Calculated properties

Si₂H₆(ads) on Si-terminated t-MoSi₂(112) (I precoverage = 5.6 nm⁻²), surface cell area 1.24 nm² | rev-vdW-DF2 (remark: the surface itself rearranges; the search may have missed a lower arrangement of the layer) | max. Si-H bond length (adsorbate) 1.50 Å | Si–Si bond length in the adsorbate 2.35 Å